DFT results

Q: What does LC-ωPBE-D3(BJ)/SMD//B3LYP-D4 give for the wet-etch step in which aqueous HF2⁻ cleaves the Ge-H bond of the Ge cluster model Ge(GeH3)(OH)2-H (3 extra explicit H2O, [etchant] = 1 M, associative pathway) (remark: this method missed its lab check)?
A: The ΔG(separated reactants → reactant complex) at 25 °C is 24.4 kJ mol⁻¹, the Gibbs free energy of the first transition state (Ge-F bond formation) relative to the separated reactants at 25 °C is 53.8 kJ mol⁻¹, the free energy of the adduct intermediate relative to the isolated reactants at 25 °C is 48.2 kJ mol⁻¹, the ΔG‡ of TS2 (Ge–H scission with H transfer, 25 °C) measured from the separated reactants is 122.4 kJ mol⁻¹ and the ΔG of the product complex vs. separated reactants (25 °C) is 3.4 kJ mol⁻¹.

Q: What does ωB97M-V/C-PCM//B3LYP-D4 give for the aqueous cleavage of the Si-H bond of SiH(SiH3)2-H (a cluster model of silicon) by HF with H3O⁺ (direct reaction with 1 M pre-associated etchant without forming an adduct, 3 extra explicit solvent waters) (remark: this method missed its lab check)?
A: The ΔG(separated reactants → reactant complex) at 25 °C is 40.3 kJ mol⁻¹, the ΔG‡ vs. separated reactants (Si–F formation, Si–H cleavage, 3 H transfers, 25 °C) is 112.0 kJ mol⁻¹ and the ΔG of the product complex vs. separated reactants (25 °C) is -28.3 kJ mol⁻¹.

Task: estimate the LC-ωPBE-D3(BJ)/SMD//B3LYP-D4 result for the aqueous cleavage of the Ge-O bond of Ge(OH)2F-OSiH3 (a cluster model of SiGe's oxide) by H2O2 (keeping its O-O bond) (3 extra explicit H2O, [etchant] = 1 M, associative pathway) (remark: this method missed its lab check).
Answer: ΔG(separated reactants → reactant complex) at 25 °C 24.0 kJ mol⁻¹, Gibbs free energy of the first transition state (Ge-O bond formation and H transfer) relative to the separated reactants at 25 °C 37.6 kJ mol⁻¹, free-energy difference at 25 °C (first intermediate, an adduct, minus separated reactants) 29.5 kJ mol⁻¹, ΔG‡(TS2, H transfer) measured from the separated reactants at 25 °C 43.8 kJ mol⁻¹, relative Gibbs energy of the adduct INT2 (25 °C, separated reactants as zero) 44.5 kJ mol⁻¹ and G_rel of the 3rd TS (Ge-O bond-breaking step, T = 25 °C, zero at isolated reactants) 58.0 kJ mol⁻¹

Q: What does LC-ωPBE-D3(BJ)/SMD//B3LYP-D4 give for aqueous-phase rupture of the Ge–O linkage in GeF3-OSiH3, a cluster mimicking the oxide on SiGe, by HF in the presence of H3O⁺ (3 additional explicit water molecules, 1 M preassociated etchant, associative pathway) (remark: this method missed its lab check)?
A: The ΔG(separated reactants → reactant complex) at 25 °C is 43.6 kJ mol⁻¹, the free-energy difference at 25 °C (first intermediate, an adduct, minus separated reactants) is 4.9 kJ mol⁻¹, the G(TS2) − G(separated reactants) for the Ge–O bond-forming and H-transfer step at 25 °C is 15.2 kJ mol⁻¹, the relative Gibbs energy of the adduct INT2 (25 °C, separated reactants as zero) is -7.1 kJ mol⁻¹, the Gibbs energy ΔG at 25 °C of the third intermediate (an adduct) referenced to infinitely separated reactants is -14.1 kJ mol⁻¹ and the ΔG of the product complex vs. separated reactants (25 °C) is -7.6 kJ mol⁻¹.

Q: What does r²SCAN-D4/SMD//B3LYP-D4 give for the rupture of the Si–N linkage of Si(NH2)3-NHSiH3, a molecular model of silicon nitride, by F⁻ together with NH4⁺ in aqueous medium (3 additional explicit water molecules, 1 M preassociated etchant, associative pathway) (remark: this method missed its lab check)?
A: The ΔG(separated reactants → reactant complex) at 25 °C is 18.4 kJ mol⁻¹, the Gibbs free energy of the first transition state (Si-F bond formation) relative to the separated reactants at 25 °C is 47.7 kJ mol⁻¹, the free-energy difference at 25 °C (first intermediate, an adduct, minus separated reactants) is 27.6 kJ mol⁻¹, the ΔG‡(TS2, H transfer) measured from the separated reactants at 25 °C is 34.6 kJ mol⁻¹, the relative Gibbs energy of the adduct INT2 (25 °C, separated reactants as zero) is 21.3 kJ mol⁻¹ and the ΔG of the product complex vs. separated reactants (25 °C) is -47.0 kJ mol⁻¹.

Q: What does LC-ωPBE-D3(BJ)/SMD//B3LYP-D4 give for the cleavage of the Ge–Si bond by aqueous F⁻ in the Ge(SiH3)3-SiH3 cluster model of SiGe (microsolvated by 3 additional H2O, c(etchant) = 1 mol/L, direct path without an adduct) (remark: this method missed its lab check)?
A: The ΔG(separated reactants → reactant complex) at 25 °C is 36.6 kJ mol⁻¹, the Gibbs free energy of the first transition state (Ge-F bond formation and Ge-Si bond cleavage) relative to the separated reactants at 25 °C is 195.7 kJ mol⁻¹, the ΔG of the intermediate vs. separated reactants (bond broken, new group bound to the center, 25 °C) is 196.3 kJ mol⁻¹, the G(TS2) − G(separated reactants) for the Ge–O bond-forming and H-transfer step at 25 °C is 199.6 kJ mol⁻¹ and the ΔG of the product complex vs. separated reactants (25 °C) is 78.8 kJ mol⁻¹.

Task: estimate the r²SCAN-D4/SMD//B3LYP-D4 result for H3O⁺-mediated Si–O bond hydrolysis in Si(OH)2F–OSiH3 (SiO2 cluster model) in aqueous solution (6 extra explicit H2O, [etchant] = 1 M, associative pathway) (remark: this method missed its lab check; probably too high, as the hydronium must stay beside the bond).
Answer: ΔG(separated reactants → reactant complex) at 25 °C 11.8 kJ mol⁻¹, Gibbs free energy of the first transition state (Si-O bond formation) relative to the separated reactants at 25 °C 50.2 kJ mol⁻¹, free-energy difference at 25 °C (first intermediate, an adduct, minus separated reactants) 33.5 kJ mol⁻¹, relative Gibbs energy of the adduct INT2 (25 °C, separated reactants as zero) 54.7 kJ mol⁻¹, Gibbs energy ΔG at 25 °C of the third intermediate (an adduct) referenced to infinitely separated reactants 57.6 kJ mol⁻¹ and ΔG(TS4) vs. separated reactants (Si–O cleavage, 25 °C) 59.1 kJ mol⁻¹

Q: What does ωB97M-V/SMD//B3LYP-D4 give for the aqueous cleavage of the Ge-Cl bond of Ge(OH)3-Cl by HF2⁻ (3 further explicit waters, etchant at 1 mol/L, associative path) (remark: this method missed its lab check)?
A: The ΔG(separated reactants → reactant complex) at 25 °C is 4.7 kJ mol⁻¹, the Gibbs free energy of the first transition state (Ge-F bond formation and H transfer) relative to the separated reactants at 25 °C is 15.5 kJ mol⁻¹, the free energy of the adduct intermediate relative to the isolated reactants at 25 °C is -9.9 kJ mol⁻¹, the G(TS2) − G(separated reactants) for the Ge–Cl bond-breaking step at 25 °C is -0.1 kJ mol⁻¹ and the ΔG of the product complex vs. separated reactants (25 °C) is -24.4 kJ mol⁻¹.

Task: estimate the ωB97M-V/SMD//B3LYP-D4 result for the cleavage of the Y–O bond by aqueous OH⁻ in the YCl2(H2O)-OY(OH)2(H2O) cluster model of Y2O3 (explicit solvation by 3 extra waters, 1 molar etchant, hydrolytic mechanism) (remark: this method missed its lab check; includes the metal's uptake of water; the metal may hold too few waters; forms with a further bridge, which can be much lower, were left out).
Answer: ΔG(separated reactants → reactant complex) at 25 °C -94.3 kJ mol⁻¹ and ΔG of the product complex vs. separated reactants (25 °C) -37.8 kJ mol⁻¹

Q: What does PBE0-D3(BJ)/SMD//B3LYP-D4 give for the Si-N cleavage reaction in silicon nitride wet etching by aqueous H2PO4⁻ (model cluster Si(NHSiH3)3-NH2) (3 extra explicit H2O, [etchant] = 1 M, associative pathway) (remark: this method missed its lab check)?
A: The ΔG(separated reactants → reactant complex) at 25 °C is 6.4 kJ mol⁻¹, the Gibbs free energy of the first transition state (Si-O bond formation) relative to the separated reactants at 25 °C is 37.8 kJ mol⁻¹, the free energy of the adduct intermediate relative to the isolated reactants at 25 °C is -8.5 kJ mol⁻¹, the G(TS2) − G(separated reactants) for the Si–N bond-breaking step at 25 °C is -3.1 kJ mol⁻¹ and the ΔG of the product complex vs. separated reactants (25 °C) is -58.4 kJ mol⁻¹.

Task: estimate the r²SCAN-D4/SMD//B3LYP-D4 result for the aqueous cleavage of the Si-N bond of SiF3-NH2 (a cluster model of silicon nitride) by HF with H3O⁺ (3 further explicit waters, etchant at 1 mol/L, its parts already together, associative path) (remark: this method missed its lab check).
Answer: ΔG(separated reactants → reactant complex) at 25 °C 32.9 kJ mol⁻¹, G(TS1) − ΣG(isolated reactants) at 25 °C (Si–F bond formation and 2 H transfers) 34.4 kJ mol⁻¹, free-energy difference at 25 °C (first intermediate, an adduct, minus separated reactants) -54.4 kJ mol⁻¹, G_rel(TS2) at 25 °C (Si–O bond making, isolated reactants = 0) -51.6 kJ mol⁻¹, relative Gibbs energy of the adduct INT2 (25 °C, separated reactants as zero) -71.1 kJ mol⁻¹ and G(TS3) − G(separated reactants) at 25 °C for Si–N bond breaking with 2 H transfers 0.5 kJ mol⁻¹

Task: estimate the r²SCAN-D4/SMD//B3LYP-D4 result for the aqueous cleavage of the Si-Cl bond of SiH3-Cl by OH⁻ (3 further explicit waters, etchant at 1 mol/L, direct path with no adduct) (remark: this method missed its lab check).
Answer: ΔG(separated reactants → reactant complex) at 25 °C 32.2 kJ mol⁻¹ and ΔG of the product complex vs. separated reactants (25 °C) -89.5 kJ mol⁻¹

Q: What does r²SCAN-D4/SMD//B3LYP-D4 give for the aqueous-phase reaction between HF2⁻ and SiH3–OSiH3 (hydrogen silsesquioxane cluster model) that breaks the Si–O bond (3 extra explicit H2O, [etchant] = 1 M, associative pathway) (remark: this method missed its lab check)?
A: The ΔG(separated reactants → reactant complex) at 25 °C is 31.6 kJ mol⁻¹, the G(TS1) − ΣG(isolated reactants) at 25 °C (Si–F bond formation and 2 H transfers) is 56.2 kJ mol⁻¹, the free energy of the adduct intermediate relative to the isolated reactants at 25 °C is 30.5 kJ mol⁻¹, the Gibbs free energy ΔG at 25 °C of the second transition state, involving cleavage of the Si–O bond and 2 hydrogen transfers, referenced to infinitely separated reactants is 36.0 kJ mol⁻¹ and the ΔG of the product complex vs. separated reactants (25 °C) is 7.1 kJ mol⁻¹.

Task: estimate the LC-ωPBE-D3(BJ)/SMD//B3LYP-D4 result for Si–N bond cleavage by H2O, aided by H2PO4⁻(aq), in the Si(NH2)2F-NHSiH3 cluster model of silicon nitride (3 extra explicit H2O, [etchant] = 1 M, associative pathway) (remark: this method missed its lab check).
Answer: ΔG(separated reactants → reactant complex) at 25 °C 10.4 kJ mol⁻¹, Gibbs free energy of the first transition state (Si-O bond formation) relative to the separated reactants at 25 °C 37.6 kJ mol⁻¹, free-energy difference at 25 °C (first intermediate, an adduct, minus separated reactants) 18.5 kJ mol⁻¹, relative Gibbs energy of the adduct INT2 (25 °C, separated reactants as zero) 4.6 kJ mol⁻¹, Gibbs energy ΔG at 25 °C of the third intermediate (an adduct) referenced to infinitely separated reactants -40.3 kJ mol⁻¹ and Gibbs free energy of the fourth transition state (H transfer) relative to the separated reactants at 25 °C -36.5 kJ mol⁻¹

Q: What does ωB97M-V/C-PCM//B3LYP-D4 give for the aqueous cleavage of the Si-O bond of Si(OSiH3)2Cl-OSiH3 (a cluster model of SiO2) by HF (3 further explicit waters, etchant at 1 mol/L, associative path) (remark: this method missed its lab check)?
A: The ΔG(separated reactants → reactant complex) at 25 °C is 41.4 kJ mol⁻¹, the G(TS1) − ΣG(isolated reactants) at 25 °C (Si–F bond formation and 2 H transfers) is 61.1 kJ mol⁻¹, the free-energy difference at 25 °C (first intermediate, an adduct, minus separated reactants) is 43.5 kJ mol⁻¹, the ΔG‡(TS2, H transfer) measured from the separated reactants at 25 °C is 47.7 kJ mol⁻¹, the G_rel of the 3rd TS (Si-O bond-breaking step, T = 25 °C, zero at isolated reactants) is 51.9 kJ mol⁻¹ and the ΔG of the product complex vs. separated reactants (25 °C) is 42.4 kJ mol⁻¹.

Q: What does ωB97M-V/C-PCM//B3LYP-D4 give for rupture of the Si–Ge bond of Si(GeH3)(OH)2-GeH3 (a molecular model of SiGe) in water on attack by HO2⁻ (whose O–O linkage stays intact) (3 extra explicit H2O, [etchant] = 1 M, associative pathway) (remark: this method missed its lab check)?
A: The ΔG(separated reactants → reactant complex) at 25 °C is -22.8 kJ mol⁻¹, the Gibbs free energy of the first transition state (Si-O bond formation) relative to the separated reactants at 25 °C is 9.3 kJ mol⁻¹, the free-energy difference at 25 °C (first intermediate, an adduct, minus separated reactants) is -24.7 kJ mol⁻¹, the G(TS2) − G(separated reactants) for the Si–Ge bond-breaking step at 25 °C is -14.6 kJ mol⁻¹, the relative Gibbs energy ΔG of INT2 (bond cleaved, incoming group bound to the central atom, 25 °C, separated reactants as zero) is -35.4 kJ mol⁻¹ and the Gibbs energy ΔG of transition state 3 (hydrogen transfer step) with respect to infinitely separated reactants at 25 °C is -20.7 kJ mol⁻¹.

Q: What does r²SCAN-D4/SMD//B3LYP-D4 give for the aqueous cleavage of the Si-H bond of Si(SiH3)(NH2)(OH)-H (a cluster model of silicon with nitrogen) by HF (3 extra explicit H2O, [etchant] = 1 M, associative pathway) (remark: this method missed its lab check)?
A: The ΔG(separated reactants → reactant complex) at 25 °C is 0.7 kJ mol⁻¹, the Gibbs energy of the first transition state relative to the separated reactants (Si-F forms and Si-O forms, 25 °C) is 43.6 kJ/mol, the free energy of the adduct intermediate relative to the isolated reactants at 25 °C is 3.9 kJ mol⁻¹, the free energy of the second transition state (Si–H bond breaking with 3 hydrogen transfers) with respect to the isolated reactants at 25 °C is 36.0 kJ mol⁻¹ and the ΔG of the product complex vs. separated reactants (25 °C) is -128.4 kJ mol⁻¹.

Q: What does ωB97M-V/C-PCM//B3LYP-D4 give for the aqueous cleavage of the Ge-Si bond of Ge(SiH3)(OH)2-SiH3 (a cluster model of SiGe) by water (helped by F⁻) (3 further explicit waters, etchant at 1 mol/L, associative path) (remark: this method missed its lab check)?
A: The ΔG(separated reactants → reactant complex) at 25 °C is 11.7 kJ mol⁻¹, the G(TS1) − ΣG(isolated reactants) at 25 °C (Ge–O bond formation and 3 H transfers) is 78.5 kJ mol⁻¹, the free-energy difference at 25 °C (first intermediate, an adduct, minus separated reactants) is 70.4 kJ mol⁻¹, the G(TS2) − G(separated reactants) for the Ge–Si bond-breaking step at 25 °C is 121.5 kJ mol⁻¹, the relative Gibbs energy ΔG of INT2 (bond cleaved, incoming group bound to the central atom, 25 °C, separated reactants as zero) is 118.1 kJ mol⁻¹ and the ΔG of the product complex vs. separated reactants (25 °C) is -13.4 kJ mol⁻¹.

Task: estimate the ωB97M-V/SMD//B3LYP-D4 result for the aqueous cleavage of the Si-O bond of Si(CH3)3-OSi(OH)3 (a cluster model of a silylated oxide or low-k film) by acid hydrolysis with H3O⁺ (microsolvated by 3 additional H2O, c(etchant) = 1 mol/L, direct path without an adduct) (remark: this method missed its lab check; probably too high, as the hydronium must stay beside the bond).
Answer: ΔG(separated reactants → reactant complex) at 25 °C 25.7 kJ mol⁻¹, Gibbs energy of the transition state relative to the separated reactants (Si-O forms, Si-O breaks and H transfer, 25 °C) 93.3 kJ/mol and ΔG of the product complex vs. separated reactants (25 °C) 46.0 kJ mol⁻¹

Q: What does LC-ωPBE-D3(BJ)/SMD//B3LYP-D4 give for the aqueous cleavage of the Ga-O bond of Ga(OH)2(H2O)-OZn(OH)(H2O)2 (a cluster model of an oxide of In, Ga, Zn or Sn, such as IGZO or ITO) by HF2⁻ (extra explicit waters: 3, etchant: 1 M, path: new group binds to the metal first) (remark: this method missed its lab check; includes the metal's uptake of water; the metal may hold too few waters; forms with a further bridge, which can be much lower, were left out)?
A: The ΔG(separated reactants → reactant complex) at 25 °C is -14.4 kJ mol⁻¹, the Gibbs free energy of the first transition state (Ga-F bond formation) relative to the separated reactants at 25 °C is 5.8 kJ mol⁻¹, the Gibbs energy with respect to the infinitely separated reactants of the intermediate with the bond intact and a new group other than water coordinated to the metal at 25 °C is -9.4 kJ mol⁻¹, the G(TS2) − G(separated reactants) for the Ga–O bond-breaking step at 25 °C is 10.4 kJ mol⁻¹ and the ΔG of the product complex vs. separated reactants (25 °C) is -3.0 kJ mol⁻¹.

Q: What does r²SCAN-D4/SMD//B3LYP-D4 give for the Si-N cleavage reaction in silicon nitride wet etching by aqueous HF2⁻ (model cluster Si(NH2)2(OH)-NH2) (3 extra explicit H2O, [etchant] = 1 M, associative pathway) (remark: this method missed its lab check)?
A: The ΔG(separated reactants → reactant complex) at 25 °C is -1.9 kJ mol⁻¹, the Gibbs free energy of the first transition state (Si-F bond formation) relative to the separated reactants at 25 °C is 27.0 kJ mol⁻¹, the free-energy difference at 25 °C (first intermediate, an adduct, minus separated reactants) is -32.1 kJ mol⁻¹, the relative Gibbs energy of the adduct INT2 (25 °C, separated reactants as zero) is -38.7 kJ mol⁻¹, the G(TS2) − G(separated reactants) for the Si–N bond-breaking step at 25 °C is -26.1 kJ mol⁻¹ and the ΔG of the product complex vs. separated reactants (25 °C) is -41.4 kJ mol⁻¹.

Q: What does r²SCAN-D4/SMD//B3LYP-D4 give for Si–C bond cleavage by aqueous HF2⁻ in the low-k organosilicate cluster model Si(OH)F2-CH3 (3 extra explicit H2O, [etchant] = 1 M, associative pathway) (remark: this method missed its lab check)?
A: The ΔG(separated reactants → reactant complex) at 25 °C is 13.5 kJ mol⁻¹, the Gibbs free energy of the first transition state (Si-F bond formation) relative to the separated reactants at 25 °C is 27.9 kJ mol⁻¹, the free-energy difference at 25 °C (first intermediate, an adduct, minus separated reactants) is 11.7 kJ mol⁻¹, the G(TS2) − G(separated reactants) for the Si–F bond-forming and H-transfer step at 25 °C is 63.8 kJ mol⁻¹, the relative Gibbs energy of the adduct INT2 (25 °C, separated reactants as zero) is 58.8 kJ mol⁻¹ and the G(TS3, 3 H transfers) − ΣG(isolated reactants) at 25 °C is 64.4 kJ mol⁻¹.

Task: estimate the ωB97M-V/SMD//B3LYP-D4 result for the aqueous cleavage of the Si-O bond of Si(CH3)3-OSi(OH)3 (a cluster model of a silylated oxide or low-k film) by water (helped by acetic acid) (microsolvated by 3 additional H2O, c(etchant) = 1 mol/L, direct path without an adduct) (remark: this method missed its lab check).
Answer: ΔG(separated reactants → reactant complex) at 25 °C 8.9 kJ mol⁻¹, Gibbs energy of the transition state relative to the separated reactants (Si-O forms, Si-O breaks and H transfer, 25 °C) 89.2 kJ/mol and ΔG of the product complex vs. separated reactants (25 °C) 26.7 kJ mol⁻¹

Task: estimate the r²SCAN-D4/SMD//B3LYP-D4 result for the cleavage of the Si–N bond by aqueous F⁻ in the Si(NH2)3-NHSi(CH3)3 cluster model of SiCN (3 extra explicit H2O, [etchant] = 1 M, associative pathway) (remark: this method missed its lab check).
Answer: ΔG(separated reactants → reactant complex) at 25 °C 20.4 kJ mol⁻¹, Gibbs free energy of the first transition state (Si-F bond formation) relative to the separated reactants at 25 °C 66.0 kJ mol⁻¹, free-energy difference at 25 °C (first intermediate, an adduct, minus separated reactants) 43.6 kJ mol⁻¹, ΔG‡(TS2, H transfer) measured from the separated reactants at 25 °C 63.5 kJ mol⁻¹, relative Gibbs energy of the adduct INT2 (25 °C, separated reactants as zero) 59.1 kJ mol⁻¹ and G_rel of the 3rd TS (Si-N bond-breaking step, T = 25 °C, zero at isolated reactants) 71.0 kJ mol⁻¹